First-principles data

Ta4Nb2C5 (C2/m), (10-1) surface
functional: DFT-r2SCAN
specific surface energy: 1.97 J/m²

In2IrMg2Rh(100) slab (P42/nnm)
functional: DFT (LDA)
specific surface energy: 1.60 J/m²

Be5CO5(010) slab (Imm2)
functional: DFT-r2SCAN
specific surface energy: 0.93 J/m²

AsGaPt2S2(100) slab (P21)
functional: DFT-r2SCAN
specific surface energy: 0.59 J/m²

AgP3Sn2(100) slab (Cmc21)
functional: r²SCAN+rVV10
specific surface energy: 0.80 J/m²

Ga8Rh(211) slab (I4/mcm)
functional: DFT-r2SCAN
specific surface energy: 0.79 J/m²

β-Ta (P42/mnm), (221) surface
functional: DFT-r2SCAN
specific surface energy: 2.85 J/m²
lab value: Ta (phase not stated): mean surface energy 2.5 J/m² (at melting point)

Ba4InPt11(01-12) slab (R3m)
functional: DFT-r2SCAN
specific surface energy: 1.03 J/m²